Calculated properties

r2SCAN+rVV10 gives the band of the Si-O stretch of OH bonded to Hf and Si (one mode per cell) at the reacting site before the step O-HfCl(OH)2* + H2O → O-Hf(OH)3* + HCl (earlier: HfCl4 binds at O-H and loses Cl as HCl, then H2O replaces the grafted group's Cl with OH, releasing HCl (twice)) on (101)-oriented alpha-cristobalite SiO₂ with 4.9 Q3 Si-OH surface sites per nm² (supercell cross-section 1.6 nm²) (remark: not checked against measurements) an IR intensity per cell with the field normal to the surface of 40 km/mol.
GGA-PBEsol predicts that the band of the Si-N stretch of NH2 bonded to Si (3 modes per cell) at the reacting site before the step N-H* + SiMe3(NMe2) → N-SiMe3* + HNMe2 on Si(100)-2×1 saturated with one NH₂ and one H per dimer (NH₂ groups aligned on one side of the row) (supercell cross-section 1.2 nm²) (remark: not checked against measurements) has an IR intensity per cell with the field normal to the surface of 30 km/mol.